Simulation summary

BaAg$_{5}$In$_{7}$ [Imm2] / DFT-r2SCAN / ρλ figure of merit along the worst transport axis 21.4 ×10⁻¹⁶ Ω m²